## (001) tetragonal MnFeAs surface, slab: large
RPBE results
adsorption energy of atomic carbon at the GGA-RPBE level: 3.70 eV
adsorption energy of atomic oxygen at the GGA-RPBE level: 1.05 eV
RPBE adsorption energy of C relative to that of O: 2.64 eV

## CeBiHf6Si8O32 in I-4
r2SCAN meta-GGA results
crystal density: 7.40 g/cm³
energy relative to competing phases: 104 meV/atom
atomisation energy per atom: 6.77 eV atom⁻¹

## HgTi15O32 in C2/m, spin-paired calculation
r2SCANh results
ΔEf: -3.1 eV atom⁻¹

## Ba2La2Cu13 in R-3m
r2SCAN meta-GGA results
remark: the magnetic order is undecided
largest local moment: 0.04 μB
volume magnetization μ0M: 0.02 T
modulus of the electron spin polarization P(EF): 4 %

## Y2Co3Ga in R-3m
r2SCAN meta-GGA results
calculated band gap Eg: 0.0 eV

## La3RuSbSiO2Cl in P4/nmm
r2SCAN+rVV10 results
volume: 21 Å^3/atom

## copper zinc silicon sulfide in Pmn21
r2SCAN meta-GGA results
rigidity modulus: 38 GPa
tensile modulus: 101 GPa

## Cs18Ti4O17 in P21/c
r2SCAN meta-GGA results
rigidity modulus: 9 GPa
tensile modulus: 23 GPa

## bixbyite alumina in Ia-3
DFT (PBEsol) results
bulk modulus: 222 GPa
observed: Al2O3 (corundum, R-3c): bulk modulus = 257 GPa (298 K, isothermal, K' fixed at 4)

## (001) MoNi3 surface in Pmmn, sites: 1
RPA, on RPBE's structures results
N adsorption energy (RPA): -0.66 eV

## Zr2TiSe2 in I4/mmm
r2SCAN+rVV10 results
ΔEf: -1.2 eV atom⁻¹

## ScZrN2 in P4/nmm
r2SCAN meta-GGA results
crystal density: 5.82 g/cm³
energy relative to competing phases: 13 meV/atom
atomisation energy per atom: 6.92 eV atom⁻¹
density of states at the Fermi level: 0.22 per eV per atom